Task: estimate the r2SCAN result for Ce2PtP2O in C2/m.
Answer: volume 19 Å³/atom

Q: What does r2SCAN give for Ti8Zn2CaO19 in P1?
A: The electrons per atom (filled shells, Zn 3d) is 9.9, the band centre from the valence band top (filled shells, Zn 3d) is -4.09 eV, the electrons per atom (filled shells, Ti 3d) is 1.9, the band centre from the valence band top (filled shells, Ti 3d) is -3.18 eV, the electrons per atom (filled shells, O 2p) is 5.0 and the band centre from the valence band top (filled shells, O 2p) is -2.37 eV.

Task: estimate the r2SCAN result for Sr3Ga2SnSi in Imm2.
Answer: nearest neighbours (Ga–Ga) 2.43 Å, nearest neighbours (Ga–Si) 2.55 Å, nearest neighbours (Ga–Sn) 2.67 Å, nearest neighbours (Sr–Ga) 3.26 Å and nearest neighbours (Sr–Sn) 3.37 Å

Task: estimate the r2SCAN result for RhZr2B6 in Pbam.
Answer: colour CIELAB (L*) 74, colour CIELAB (a*) 2, colour CIELAB (b*) 0.00 and colour CIELAB (C*) 2

Task: estimate the r2SCAN result for CaNi2Sn in R-3m.
Answer: computed band gap 0.0 eV

Q: What does r2SCAN give for RuNiLaB2 in I-4m2?
A: The unscreened plasma energy of free electrons is 3.67 eV, the least unscreened plasma energy over polarisations is 3.32 eV, the lowest plasmon is 13.30 eV, the sunlight absorbed by an opaque piece is 48 %, the daylight through a 10 nm film is 23 % and the width of hyperbolic range is 0.00 eV.

Task: estimate the r2SCAN result for Pd5YCaAs2 in P4/mmm.
Answer: mean Bader basin volume (Ca) 11.9 Å³, mean Bader basin volume (Y) 15.7 Å³, mean Bader basin volume (Pd) 19.4 Å³ and mean Bader basin volume (As) 18.1 Å³

Task: estimate the r2SCAN result for Pt8Zn2Si in C2/m.
Answer: mean interband ε2 from 800 to 2500 nm 52

Task: estimate the r2SCAN result for Pt3Co in C2/m.
Answer: mean interband ε2 from 800 to 2500 nm 61

Task: estimate the r2SCAN result for MgTaFe4 in F-43m.
Answer: mean Bader basin volume (Mg) 5.2 Å³, mean Bader basin volume (Ta) 17.4 Å³ and mean Bader basin volume (Fe) 14.3 Å³

Q: What does r2SCAN give for GaNiY in Pnma?
A: The elastic constant (C11) is 143 GPa, the elastic constant (C12) is 48.9 GPa, the elastic constant (C13) is 72.0 GPa, the elastic constant (C22) is 176 GPa, the elastic constant (C23) is 98.1 GPa and the elastic constant (C33) is 138 GPa.

Q: What does r²SCAN+rVV10 give for ZnIn2Se2S2 in C2?
A: The field gradient Vzz (Zn) is 1.08 ×10²¹ V/m², the field gradient's asymmetry (Zn) is 0.53, the quadrupole coupling size (Zn) is 3.19 MHz, the highest NQR line (Zn) is 0.914 MHz, the field gradient Vzz (Se) is -17.3 ×10²¹ V/m² and the field gradient's asymmetry (Se) is 0.40.

Q: What does r2SCAN give for MoTa7 in C2/m?
A: The field gradient Vzz (Mo) is -2.23 ×10²¹ V/m², the field gradient's asymmetry (Mo) is 0.61, the quadrupole coupling size (Mo) is 1.19 MHz and the highest NQR line (Mo) is 0.335 MHz.

Task: estimate the r2SCAN result for La2Ir4InSn3 in P-4m2.
Answer: elastic constant (C11) 162 GPa, elastic constant (C12) 117 GPa, elastic constant (C13) 115 GPa, elastic constant (C33) 193 GPa, elastic constant (C44) 29.6 GPa and elastic constant (C66) 36.0 GPa

Q: What does r2SCAN give for IrAsO4 in I41md?
A: The nearest neighbours (As–O) is 1.83 Å and the nearest neighbours (Ir–O) is 1.98 Å.

Task: estimate the r²SCAN shifted to the HSE06 gap + SOC result for BiBa2Br in R-3m.
Answer: computed onset above band gap 0.29 eV, onset of direct absorption at 10 per μm 1.70 eV, direct absorption at 589 nm 19 per μm and efficiency of an ideal solar cell 0.5 μm thick by direct absorption 21.9 %

Q: What does r2SCAN give for NiTeSe3 in C2/m?
A: The field gradient Vzz (Ni) is 7.18 ×10²¹ V/m², the field gradient's asymmetry (Ni) is 0.43, the quadrupole coupling size (Ni) is 28.1 MHz, the highest NQR line (Ni) is 14.5 MHz, the field gradient Vzz (Te) is -39.6 ×10²¹ V/m² and the field gradient's asymmetry (Te) is 0.04.

Task: estimate the r2SCAN result for Ga2Co3Fe3 in Pmmm.
Answer: unscreened plasma energy of free electrons 4.90 eV, least unscreened plasma energy over polarisations 4.57 eV, lowest plasmon 16.72 eV, plasmonic quality −ε1/ε2 at 633 nm 0.10, sunlight absorbed by an opaque piece 39 % and daylight through a 10 nm film 23 %

Q: What does r²SCAN+U give for AlNi2YSr2O7 in Ima2?
A: The nearest neighbours (Al–O) is 1.75 Å, the nearest neighbours (Ni–O) is 1.99 Å, the nearest neighbours (Y–O) is 2.31 Å and the nearest neighbours (Sr–O) is 2.47 Å.

Q: What does r2SCAN give for HgAc2IO8 in C2/m?
A: The magnetic moment is 0.1 μB/atom.

Task: estimate the r2SCAN result for K2NaInH6 in Fm-3m.
Answer: formation energy -0.2 eV/atom

Q: What does r²SCAN+rVV10 shifted to the HSE06 gap give for K2ZnPo2 in Ibam?
A: The computed onset above band gap is 0.05 eV, the onset of direct absorption at 10 per μm is 2.77 eV, the direct absorption at 589 nm is 1.2 per μm and the efficiency of an ideal solar cell 0.5 μm thick by direct absorption is 20.2 %.

Q: What does r2SCAN give for CuLaSi in I41md?
A: The elastic constant (C11) is 136 GPa, the elastic constant (C12) is 52.8 GPa, the elastic constant (C13) is 63.1 GPa, the elastic constant (C33) is 145 GPa, the elastic constant (C44) is 42.7 GPa and the elastic constant (C66) is 37.3 GPa.

Task: estimate the r2SCAN result for Rb2SrPbF6 in Fm-3m.
Answer: mean Bader basin volume (Rb) 30.5 Å³, mean Bader basin volume (Sr) 16.4 Å³, mean Bader basin volume (Pb) 21.0 Å³ and mean Bader basin volume (F) 19.5 Å³

Q: What does r²SCAN+U+rVV10 give for FeCsI4 in P21/c?
A: The energy above hull is 24 meV/atom, the density is 4.47 g/cm³ and the formation energy with spin-orbit coupling is -0.809 eV/atom.

Task: estimate the r²SCAN+U result for W14Na5O44 in P-1.
Answer: mean Bader charge (Na) 0.91 e, mean Bader charge (W) 3.17 e and mean Bader charge (O) -1.11 e

Task: estimate the r2SCAN result for TmDy2Li3Se6 in C2/m.
Answer: mean Bader charge (Li) 0.91 e, mean Bader charge (Dy) 1.88 e, mean Bader charge (Tm) 1.91 e and mean Bader charge (Se) -1.40 e

Task: estimate the r2SCAN result for Mg2Ag3Al in Cmcm.
Answer: electrons per atom (filled shells, Ag 4d) 9.8, band centre from the Fermi level (filled shells, Ag 4d) -5.34 eV, electrons per atom (filled shells, Al 3p) 3.2 and band centre from the Fermi level (filled shells, Al 3p) -2.97 eV

Q: What does r2SCAN give for PdNi3Fe4 in Pmma?
A: The magnetisation is 1.73 T and the spin polarisation at Fermi level is -56 %.

Q: What does r2SCAN give for Rh5CrMg2B2 in P4/mbm?
A: The largest spin moment within a sphere is 2.85 μB and the best other order less best altermagnet is -109 meV per magnetic atom.

Q: What does r2SCAN give for Cu2LaGeSi in I4mm?
A: The nearest neighbours (Cu–Si) is 2.40 Å, the nearest neighbours (Cu–Ge) is 2.48 Å and the nearest neighbours (La–Ge) is 3.20 Å.

Task: estimate the r²SCAN+rVV10 result for C10H8BCl2N2 in P-1.
Answer: distance to the next valence band 2.57 eV